Simulation summary

With DFT-PBEsol, we obtain for the band of the bend of OH bonded to Hf and Si (one mode per cell) at the reacting site before the step O-H* + O-HfBr3* → (O)2HfBr2* + HBr (earlier: HfBr4 binds at O-H and loses Br as HBr) on a-SiO2 terminated by OH at an areal density of 4.1 nm⁻² (cell area 1.5 nm²) (remark: such values missed their lab check in r2SCAN+rVV10; one small patch, and a learned potential made the glass) a harm. freq. of 1153 cm⁻¹.
With RPBE at r2SCAN's lattice, we obtain for the Ge–Si complex (Ge_Zr–Si_Zr) in monoclinic zirconia (charge +1, C1 symmetry, local vibrational mode: the 3rd highest of 3) (remark: its lab check passed, but had no case like this; may lie within the host's longitudinal optical band) a harm. freq. of 795 cm⁻¹.
Calculations on a La-for-Ge substitution (La_Ge) in triclinic ordered GeSe0.25S0.75 (space group #2) (ordered alloy, Wyckoff site 2i with 3 S neighbors at an average distance of 2.44 Å, chemical potentials of the pure elements) with r2SCAN+rVV10 with HSE06 band edges (remark: not converged with the cell's size; not checked against measurements) yield a defect formation energy E^f for a mid-gap Fermi level of -4.46 eV and a preferred defect charge q with the electron chemical potential at mid-gap of 1 e.
Calculations on a van der Waals heterostructure of monolayer SnS2 on polar monolayer Ga2Se3 (α-In2Se3 structure) (1×1 on 1×1 unit cells, mismatch taken up by the polar layer, its dipole directed away from SnS2, which is on the side with sixfold coordination) with rev-vdW-DF2 (remark: not checked against measurements) yield a ΔV (vacuum above minus vacuum below) of -1.266 V.
Calculations on a Be-for-B substitution (Be_B) in h-boron nitride (total magnetic moment 1 μB for q = 0 and 0 μB for q = -1) with HISS (remark: this method missed its lab check) yield a (0/1-) thermodynamic transition level above the valence band edge of 1.03 eV and a (0/1-) thermodynamic transition level below the conduction band edge of 5.23 eV. Experimentally, BN (cubic (zincblende), F-43m) has a defect level above the valence band of 0.23 eV (single crystal, for Be, acceptor, activation energy from electrical properties). Experimentally, BN (cubic, F-43m) has a defect level above the valence band of 0.23 eV (single crystal, for Be, 298 to 873 K, acceptor, activation energy from resistance slope, resistance vs temperature).
Calculations on Ga vacancy near the interface of coherently strained Al0.5Ga0.5N on GaN(0001) (in GaN, 4.2 Å from interface 2 (GaN (000-1), N face, against Al0.5Ga0.5N), 4 N neighbours) with TASK (remark: one site in one model; a broken-symmetry spin state; the same calculation in HSE06 missed its lab check) yield an effective correlation energy U_eff at charge state 0 of 0.80 eV.
Calculations on the N–N complex (N_O–N_O) in tetragonal rutile tin dioxide (charge +1, spin 1/2, about C1 symmetry, nucleus: O with 3 Sn at 2.06 Å, 3.73 Å from the atom with the most spin) with DFT-HSE06 (remark: this charge is never the stable one) yield an isotropic ¹⁷O hyperfine constant A_iso of -7.85 MHz, a ¹⁷O anisotropic HFCC A_aniso (A∥ = A_iso + 2A_aniso) of -2.94 MHz, a ¹⁷O quadrupole coupling constant of 6.70 MHz, an asymmetry parameter η of 0.04, a local spin population from Voronoi analysis of 0.016 electrons and a net s-electron spin within the atom's projector augmented-wave sphere of 0.001 electrons.
Calculations on the bond scission of adsorbed SiBr(CH3)2 that gives Si(CH3)2* and Br* on tungsten (110) with RPBE//rev-vdW-DF2 (remark: not checked against measurements) yield a reaction energy for separately adsorbed reactants and products of -3.06 eV.
With DFT-r2SCAN, we obtain for an Y-for-W substitution (Y_W) in tetragonal ditungsten nitride (space group #141) (remark: not checked against measurements; the host's order may not be its lowest; the ideal crystal is unstable in this method) a heat of solution of yttrium (references: bulk Y and bulk W) of -1.31 eV.
Calculations on B on C's site next to a vacancy of C in 3C-SiC (space group F-43m) (3C polytype, charge +1, Cs symmetry, atom: the defect's B, with 4 Si as neighbours) with RPBE at r2SCAN's lattice yield an Einstein frequency along the stiffest axis (all other atoms fixed) of 833 cm⁻¹.
With DFT-PBEsol, we obtain for Al diffusion along the Σ7 (21-30)[0001] symmetric tilt grain boundary in hcp Ru (remark: the same calculation in r2SCAN missed its lab check; may depend on the cell's width) a migration barrier of the Al_Ru–V_Ru complex in the [0001] direction of 1.92 eV and an energy barrier for Al interstitial or interstitialcy migration along [4-510] of 3.64 eV.
With r2SCAN with semicore states, we obtain for an O atom (bonded to 1 In, 1 Ga and 1 Zn at 1.84 to 2.07 Å) in amorphous In-Ga-Zn oxide (In:Ga:Zn = 1:4:1) (defect-free, quenched sample 6) (remark: such values missed their lab check; a learned potential made the glass; the sign means little, as η is near 1) a NQCC C_Q for ¹⁷O of 5.66 MHz.
Calculations on the reaction O-H* + WF6 → O-WF5* + HF (first ligand exchange) on OH/NH-terminated β-Si3N4(0001) (6.0 and 6.0 nm⁻², respectively) (1.50 nm² supercell) with r2SCAN+rVV10 (remark: charges from the smooth valence density) yield an AIM charge of the reacting H atom in the transition structure of 0.70 e, an AIM charge of the reacting W atom in the transition structure of 3.37 e and an AIM charge of the reacting F atom in the transition structure of -0.74 e.
With DFT-HSE06, we obtain for a K-for-Dy substitution (K_Dy) in cubic dysprosium oxide (substitutional 8a site bonded to 6 O, mean bond length at the site 2.28 Å, atoms exchanged with the pure elemental phases) (remark: the guest's 4f shell is frozen; not checked against measurements) a defect formation energy E^f for a mid-gap Fermi level of 7.16 eV, a preferred defect charge q with the electron chemical potential at mid-gap of -2 e, a defect formation energy ΔHD,q (q = 0, EF = EV) of 10.71 eV, a defect formation energy ΔHD,q (q = -1, EF = EV) of 11.56 eV and a defect formation energy ΔHD,q (q = -2, EF = EV) of 12.62 eV.
Calculations on the gas-phase protolysis In(NH2)2Cl + NH3 → In(NH2)3 + HCl with ωB97X-D3(BJ) yield a length of the first reactant's indium–chlorine bond undergoing reaction of 2.32 Å, a Mayer's bond order for the reacting indium-chlorine bond in the first-listed reactant of 0.96, a Hirshfeld atomic charge on indium in reactant 1 of 0.69 e, a length of the hydrogen–nitrogen bond that reacts in the second reactant of 1.01 Å and a Mayer's bond order for the reacting hydrogen-nitrogen bond in the second-listed reactant of 1.00.
With r2SCAN molecular dynamics, we obtain for one impact of a neutral 50 eV Kr atom on Cl/Si0.5Ge0.5(100)-(2×1) at a coverage of 1 Cl per dimer atom (perpendicular incidence, path 0.53 Å from Cl lying 2.0 Å above the top and 1.22 Å from Ge lying at the top itself, slab temperature 0 K, at the time of largest force on the projectile) (remark: one trajectory, not a mean) a force on the incident particle of 46.2 eV/Å, an instantaneous distance of the projectile from the nearest chlorine atom of 1.61 Å and a kinetic energy carried by the projectile of 24.77 eV.